DFT results

GLLB-SC run on In3AlGa2Se6, sheet, +2.4% biaxial strain in its plane finished: hole mass (harmonic mean over directions) = 2.389 m_e
PBE run on Ti2HfSiO8 [Pmmm, orthorhombic] finished: hole mass (harmonic mean over directions) = 2.365 m_e
PBEsol run on HfHgCu2S4 [I-42m, tetragonal] finished: hole mass (harmonic mean over directions) = 1.040 m_e, shear modulus (Hill average) = 15.67 GPa, Young's modulus (Hill average) = 44.10 GPa, elastic constant C11 = 92.79 GPa, elastic constant C12 = 72.44 GPa
PBE run on magnesium metasilicate [C2/m, monoclinic], +4.5% biaxial strain in the (001) plane, other dimensions held (remark: doubtful) finished: hole mass (harmonic mean over directions) = 3.089 m_e
WC run on Sr3As4 [Fdd2] finished: hole mass (harmonic mean over directions) = 0.995 m_e
r2SCAN+D3(BJ) run on ordered Ge0.2Si0.8C [I-4m2, tetragonal], -2.4% uniaxial strain along [110] finished: hole mass (harmonic mean over directions) = 0.454 m_e, energy relative to the unstrained cell = 6.302 meV/atom, uniaxial stress, positive in tension = -7.812 GPa
r2SCAN run on Zn2Mg5Se7 [Immm, orthorhombic] (remark: doubtful) finished: hole mass (harmonic mean over directions) = 0.529 m_e
PBE run on cubic perovskite lanthanum aluminate, +2.4% biaxial strain in the (001) plane, other dimensions held (remark: doubtful) finished: hole mass (harmonic mean over directions) = 0.933 m_e